DFT results

Formula & Symmetry & System & Functional & Result \\
\hline
Ca9Sn3O & P4/mmm, tetragonal & start: HSE06 & G₀W₀@HSE06 with spin-orbit coupling & G0W0 class margin 0.64 eV; E_inv (G0W0, negative for inverted bands) 0.64 eV \\
Bi2Sb & P-3m1, trigonal & start: HSE06 & G₀W₀@HSE06 with spin-orbit coupling & G0W0 class margin 0.06 eV; E_inv (G0W0, negative for inverted bands) -1.82 eV; lasting inversion energy from one-shot GW -0.06 eV \\
HgIn2GeAs4 & I-42m, tetragonal & start: HSE06 & G₀W₀@HSE06 with spin-orbit coupling & G0W0 class margin 0.13 eV; E_inv (G0W0, negative for inverted bands) -0.18 eV \\
CdGaBiSe & P3m1, trigonal & start: HSE06 & G₀W₀@HSE06 with spin-orbit coupling & G0W0 class margin 0.54 eV \\